{"formula": "reaction Ru(Me-amd)2(CO)* → Ru(Me-amd)2* + CO* on Ru(10-11)", "case": "Me-amd: N,N'-dimethylacetamidinate", "xc": "harmonic transition-state theory on RPBE//rev-vdW-DF2", "log10 of the forward rate coefficient in s⁻¹ at 200 °C": 10.9, "log10 of the forward rate coefficient in s⁻¹ at 300 °C": 11.3, "log10 of the forward rate coefficient in s⁻¹ at 400 °C": 11.6, "log₁₀(k_−1/s⁻¹), reverse step, per site with θ = 1 for each reacting adsorbate, T = 300 °C": 8.0}
{"formula": "reaction Rh(MeCp)(chd)* → Rh(cyclo[CH2CHCHCHCHCH])(MeCp)* + H* on Rh(211)", "case": "chd: 1,3-cyclohexadiene", "xc": "harmonic transition-state theory on rev-vdW-DF2", "remark": "this method missed its lab check on barriers; DFT didn't follow the whole path", "log10 of the forward rate coefficient in s⁻¹ at 200 °C": 12.0, "log10 of the forward rate coefficient in s⁻¹ at 300 °C": 12.2, "log10 of the forward rate coefficient in s⁻¹ at 400 °C": 12.3, "log10 of the reaction probability per gas-surface collision at 300 °C": 0.0}
{"formula": "elementary step BBr3* + * → BBr2* + Br* on Mo(111)", "xc": "harmonic transition-state theory on RPBE//rev-vdW-DF2", "remark": "a reactant or product has no intact minimum", "log10 of the forward rate coefficient in s⁻¹ at 200 °C": 12.6, "log10 of the forward rate coefficient in s⁻¹ at 300 °C": 12.6, "log10 of the forward rate coefficient in s⁻¹ at 400 °C": 12.6, "log10 of the reaction probability per gas-surface collision at 300 °C": 0.0}
{"formula": "step in which adsorbed IrCl2 and adsorbed H react to give adsorbed IrCl and adsorbed HCl on Ir(111)", "xc": "harmonic transition-state theory on rev-vdW-DF2", "remark": "this method missed its lab check on barriers; a bond is so stretched that an adsorbate may be little more than its pieces", "log10(kf/s⁻¹) at 200 °C, per site at unit coverages": 2.6, "log10(kf/s⁻¹) at 300 °C, per site at unit coverages": 4.5, "log10(kf/s⁻¹) at 400 °C, per site at unit coverages": 5.8}
{"formula": "I atom transfer from adsorbed SiBr2I2 to the Si-terminated (112) surface of tetragonal MoSi2, leaving SiBr2I*", "xc": "harmonic transition-state theory on r2SCAN+rVV10//rev-vdW-DF2", "remark": "the same calculation in rev-vdW-DF2 missed its lab check on barriers; an adsorbate has partly split", "log10 of the forward rate coefficient in s⁻¹ at 200 °C": 6.1, "log10 of the forward rate coefficient in s⁻¹ at 300 °C": 7.2, "log10 of the forward rate coefficient in s⁻¹ at 400 °C": 8.0}
{"formula": "decomposition of adsorbed Ti(NH3)I to adsorbed TiI and adsorbed NH3 on N/Ti-terminated TiN(100)", "xc": "harmonic transition-state theory on r2SCAN+rVV10//rev-vdW-DF2", "remark": "the same calculation in rev-vdW-DF2 missed its lab check on barriers", "log10 of the forward rate coefficient in s⁻¹ at 200 °C": 7.8, "log10 of the forward rate coefficient in s⁻¹ at 300 °C": 8.6, "log10 of the forward rate coefficient in s⁻¹ at 400 °C": 9.2, "log₁₀(k_−1/s⁻¹), reverse step, per site with θ = 1 for each reacting adsorbate, T = 300 °C": 11.3}
{"formula": "cleavage of hydrogen from surface-bound SiH3, with SiH2 and H both staying adsorbed, on CoSi2(111) terminated by silicon", "xc": "harmonic transition-state theory on r2SCAN+rVV10//rev-vdW-DF2", "remark": "the same calculation in rev-vdW-DF2 missed its lab check on barriers", "log10 of the forward rate coefficient in s⁻¹ at 200 °C": 11.1, "log10 of the forward rate coefficient in s⁻¹ at 300 °C": 11.3, "log10 of the forward rate coefficient in s⁻¹ at 400 °C": 11.5, "log₁₀(k_−1/s⁻¹), reverse step, per site with θ = 1 for each reacting adsorbate, T = 300 °C": 7.3}
{"formula": "the reaction Al(CH3)3* → Al(CH3)2* + CH3* on Al/Ni-terminated NiAl(110) precovered with 0.6 iPr-amd per nm²", "case": "1.64 nm² cell, iPr-amd: N,N'-diisopropylacetamidinate", "xc": "harmonic transition-state theory on r2SCAN+rVV10//rev-vdW-DF2", "remark": "the same calculation in rev-vdW-DF2 missed its lab check on clean surfaces' barriers; may be too fast, as any rise to the separated fragments isn't counted", "log10 of the forward rate coefficient in s⁻¹ at 200 °C": 12.2, "log10 of the forward rate coefficient in s⁻¹ at 300 °C": 12.3, "log10 of the forward rate coefficient in s⁻¹ at 400 °C": 12.4, "log10 of the reactive sticking coefficient at 300 °C, neglecting site blocking by the layer": 0.0}